Calculated properties

Within HSE, substitutional Nb on the Al site (NbAl) in sapphire (aluminium oxide) (charge +1, spin 1/2, about C1 symmetry, nucleus: Al with 6 O at 1.84 to 1.99 Å, 3.54 Å from the atom with the most spin) (remark: the isotropic part lacks core polarization) is found to have a smallest-magnitude principal value of the ²⁷Al hyperfine tensor of 17.8 MHz, a principal ²⁷Al hyperfine coupling of second-largest magnitude of 18.0 MHz and an aluminum-27 A-tensor principal value with the largest magnitude of 22.5 MHz.